r2SCAN predicts that Nb3Fe8In [P3m1, trigonal] has a magnetization of 1.18 T and a P(EF) of 13 %.
r2SCAN+U predicts that Ag2MnF6 [P42/mnm, tetragonal] has a magnetization of 0.27 T.
r2SCAN predicts that Eu2RuH6 [Fm-3m, cubic] has a magnetization of 1.57 T.
r2SCAN gives CaLa2Sc2In5 [P4/mbm] a magnetization of 0.052 T and a P(EF) of 3 %.
r2SCAN+U gives SrNiOsO6 [P312] a magnetization of 0.19 T.
r2SCAN predicts that CrAg7 [Fm-3m, cubic] has a magnetization of 0.39 T and a P(EF) of -18 %.
r2SCAN predicts that La5Ga2Sn [I4/mcm, tetragonal] has a magnetization of 0.017 T and a P(EF) of -19 %.
r2SCAN gives Sc2Zn3Ge [Fmmm, orthorhombic] a magnetization of 0.053 T and a P(EF) of 1 %.
r2SCAN predicts that Mn3Pd2Pt3 [Cmmm, orthorhombic] has a magnetization of 0.42 T and a P(EF) of -24 %.
r2SCAN+U+rVV10 predicts that Cs2CrBr2Cl2 [Cmce, orthorhombic] has a magnetization of 0.20 T.
r2SCAN+U gives Pu3Br3F5 [P-62m, hexagonal] a magnetization of 0.68 T and a P(EF) of 100 %.
r2SCAN+U+rVV10 gives KBa2MnCl8 [P-1, triclinic] a magnetization of 0.14 T.
r2SCAN+U gives Li4FeTeO6 [C2, monoclinic] a magnetization of 0.41 T.
r2SCAN+U predicts that Li4Fe5Sb3O16 [Cm] has a magnetization of 0.19 T.
r2SCAN+rVV10 gives Na2TlCu2Cl6 [P-1] a magnetization of 0.044 T and a P(EF) of -100 %.
r2SCAN+U+rVV10 predicts that Ag3MoBr2Cl6 [C2/m] has a magnetization of 0.042 T and a P(EF) of 18 %.
r2SCAN gives Pd2PtCu [Cmcm] a magnetization of 0.13 T and a P(EF) of -30 %.
r2SCAN+rVV10 gives RbAgScCl6 [C2, monoclinic] a magnetization of 0.044 T.
r2SCAN+rVV10 predicts that Rb2VS3 [Cmcm] has a magnetization of 0.071 T.
r2SCAN+U gives BaVOF4 [Pca21, orthorhombic] a magnetization of 0.12 T.
r2SCAN predicts that Ti2AgAl [P4/mmm, tetragonal] has a magnetization of 0.37 T and a P(EF) of 28 %.
r2SCAN predicts that La6Fe2In [Immm] has a magnetization of 0.017 T and a P(EF) of 1 %.
r2SCAN+U predicts that CrRhGeO6 [P42nm, tetragonal] has a magnetization of 0.13 T and a P(EF) of 100 %.
r2SCAN+U gives Ba4CuRe2O12 [C2/m, monoclinic] a magnetization of 0.044 T.
r2SCAN+U gives KBa2PuO6 [P21/c, monoclinic] a magnetization of 0.066 T.
r2SCAN+U predicts that AgNiCrF6 [P-31c, trigonal] has a magnetization of 0.095 T.
r2SCAN predicts that MgNiIr4Ga2 [P4/mmm, tetragonal] has a magnetization of 0.22 T and a P(EF) of -21 %.
r2SCAN+rVV10 predicts that RuBrCl2 [Ama2] has a magnetization of 0.044 T and a P(EF) of -60 %.
r2SCAN gives K5AmO6 [C2/m] a magnetization of 0.11 T.
r2SCAN gives Sc3Cu2 [P4/mbm, tetragonal] a magnetization of 0.17 T and a P(EF) of -6 %.
r2SCAN gives Sr2NpVO6 [P21/c, monoclinic] a magnetization of 0.34 T.
r2SCAN+U gives RaLa2Mn2O7 [I4/mmm, tetragonal] a magnetization of 0.57 T and a P(EF) of 100 %.